Computed values

## Zr2Ge (I4/mmm)
GGA-PBEsol results
calculated band gap: 0.00 eV

## HfPt9Zn2 (P4/mmm), nickel at the platinum position (site 3 of 4), 1 in 18
r²SCAN results
substitution energy: 0.34 eV